Task: estimate the PBEsol result for P_Sc substitutional defect at the coincidence-site interface of Al3Sc(111) and Ta-terminated WC-structured TaN(0001) (Γ = 1/0.87 atoms/nm², 1:4 interface supercell, twisted by 0°, TaN lattice strained -1.6% and -1.6%) (remark: the same calculation in r2SCAN missed its lab check; an idealized interface, with no sites tried inside the TaN; the conductor would break within itself first).
Answer: solute-induced change in the work of separation per solute atom in the Rice-Wang model, solute on the TaN side after fracture (negative = embrittling) -1.14 eV

Task: estimate the HSE06 result for interstitial H near the Si4O5N2/Si(001) interface (0.0 Å from interface 1 in a-Si4O5N2, bonded to 1 Si for q = +1 and to 1 Si for q = -1) (remark: one site in one model; includes a wider rearrangement of the stack; its rebonding leaves an atom further out short of a bond; not converged with the cell's size; this method missed its lab check; includes rebonding).
Answer: vertical charge transition level above the Si VBM (charge 0 → -1) 1.26 eV, ionic relaxation energy in charge state -1 after a vertical transition from charge state 0 0.64 eV and ΔQ = (Σ m_i ΔR_i²)^½ between charge states 0 and -1 4.3 amu^½ Å

Task: estimate the RPBE on rescaled rev-vdW-DF2 geometries result for atomic oxygen incorporated interstitially just below the Si-terminated (021) facet of ZrSi2 (c shortest, b longest, 1.6 O atoms per nm², ground-state site no deeper than 2.58 Å) (remark: the same calculation in rev-vdW-DF2 missed its lab check on pure metals).
Answer: absorption energy (O referenced to gas-phase H2O − H2, negative = exothermic) 0.82 eV and ΔE relative to on-surface O 1.90 eV

Q: What does HSE06 on r2SCAN geometries give for an In atom (bonded to 6 O at 2.12 to 2.24 Å) in amorphous InGaZnO4 (cooled at 3 K/ps) (defect-free, quenched sample 6) (remark: such values missed their lab check, which had only other elements; a learned potential made the glass; the sign means little, as η is near 1)?
A: The C_Q(¹¹⁵In) is 92 MHz.

Q: What does G0W0@ωB97X-D3(BJ)//ωB97X-D3(BJ) give for gaseous Hf(OMe)2 (name: dimethoxohafnium) (remark: not checked against measurements)?
A: The binding energy of occupied level 7, counted from the highest, with levels of like energy grouped is 22.1 eV and the binding energy of occupied level 8, counted from the highest, with levels of like energy grouped is 30.2 eV.

Task: estimate the transition-state theory on r2SCAN+rVV10 result for the reaction Ti(NMe2)3* → Ti(NMe2)2* + NMe2* (further dissociation; following Ti(NMe2)4 → Ti(NMe2)3* + NMe2*; the grafted Ti is bonded to three Co of the surface) on bare Co(0001) surface (periodic surface cell, 0.84 nm²) (remark: not checked against measurements).
Answer: log10 of the rate coefficient for crossing the barrier, in s⁻¹, at 100 °C -4.4, log10 of the rate coefficient for crossing the barrier, in s⁻¹, at 200 °C -0.9, log10 of the rate coefficient for crossing the barrier, in s⁻¹, at 300 °C 1.4 and log10 of the rate coefficient for crossing the barrier, in s⁻¹, at 400 °C 3.0

Task: estimate the HSE06 result for the B_{Si}–Al_{Si} pair in low quartz (O2Si) (lowest-energy structure taken separately for each charge) (remark: the pair may not be bound; energies and stresses disagree on it; not checked against measurements).
Answer: dε(-1/-2)/dP, referenced to the VBM -20 meV/GPa and pressure coefficient of E_C − ε(-1/-2) 125 meV/GPa

Q: What does DD-r2SCAN give for the V_{In}–Si_{In} pair in CuAu-I ordered In0.5Ga0.5As in P-4m2, no. 115 (ordered alloy, lowest-energy configuration for each charge state) (remark: the spin is unsure; not checked against measurements)?
A: The relaxation volume of the defect with charge 0 is -35.8 Å³, the rate of change of formation energy with (001) in-plane biaxial tensile strain at charge 0 is 179 meV/%, the strain coefficient of the formation energy (tension positive) for uniaxial loading along [100] of the tetragonal cell with free lateral relaxation, most negative or least positive over orientations, charge 0 is 52 meV/% and the upper limit over orientations of the formation energy vs. tensile strain slope, [100] uniaxial stress in the tetragonal setting, charge 0 is 123 meV/%.